DFT results

Cr3Nb5VO21 (Cm) by r2SCAN => largest spin moment on one atom 2.610 μB
VNiSi (F-43m), same cell size and shape as TaNiSi by PBE => mean distance to the nearest neighbour 2.454 Å, mean distance from the V site to its 4 nearest neighbours 2.454 Å